Calculated properties

crystal	symmetry	system	functional	remark	result
Zn3P2S8	I-4m2	-	an optimally tuned hybrid (PBE-based)	-	SR exact-exchange weight from optimal tuning 32.9 %; Wannier spread Ω of the orbital used for tuning 1.89 Å²
Ti2Al3C4 (titanium aluminum carbide)	P63/mmc	(0001) surface plane	r2SCAN	on the Al side of (0001), next to Al and C	dissociative adsorption barrier of gas-phase N2 (r2SCAN) 1.51 eV; DFT-r2SCAN transition-state energy for bond cleavage in N2 1.507 eV
Hg5TeS4	I-4m2	-	r2SCAN+rVV10	-	calculated density 7.66 g/cm³; formation energy with respect to competing phases 51 meV atom⁻¹; cohesive energy 2.03 eV/atom; density of states at the Fermi level 0.01 per eV per atom
MgSn2O5 (magnesium tin oxide)	Cmcm	-	HSE06	-	calculated minimum vertical gap between the valence and conduction bands 3.84 eV; calculated density 5.49 g/cm³; formation energy with respect to competing phases 46 meV atom⁻¹
yavapaiite-type BaZr(PO4)2	-	-	r2SCAN	-	calculated density 3.86 g/cm³; formation energy with respect to competing phases -14 meV atom⁻¹; cohesive energy 6.16 eV/atom
intermetallic KPt4Ga4(110) surface	I422	-	r2SCAN	-	surface formation energy 0.68 J/m²
intermetallic HfZrOs2	Fm-3m	-	r2SCAN+rVV10	-	calculated density 15.74 g/cm³; formation energy with respect to competing phases 3 meV atom⁻¹; cohesive energy 8.15 eV/atom; density of states at the Fermi level 0.14 per eV per atom
α-NbO2	-	interstitial B atom (B_i)	r2SCAN	-	B–host binding energy for a single guest atom -1.58 eV; change in cell volume induced by one extra boron atom 7.3 Å^3; change in total magnetization of the cell upon insertion of one B atom 2.99 Bohr magnetons
Sc4P3Te	R-3m	-	r2SCAN	-	G-modulus 64 GPa; Young's modulus of elasticity 156 GPa
Tl2Hg3Te4	C2/c	neutral Hg vacancy	r2SCAN+rVV10	-	ΔM_tot per vacancy 0.00 Bohr magnetons
intermetallic Pt4Ag5(301) surface	I4/mmm	slab: large	r2SCAN	-	r²SCAN adsorption energy of O 1.24 eV
super-Cmcm InSb	-	-	r2SCAN+rVV10	-	elongation of the Wulff shape 1.12; Wulff shape flatness 1.016; dominant facet family's share of the equilibrium crystal shape (ECS) area 26 %; area-weighted mean surface energy from the Wulff construction 0.50 J/m²; energy of formation for a particle 5 nanometres in size 0.053 eV/atom; sphericity of the equilibrium crystal shape 0.89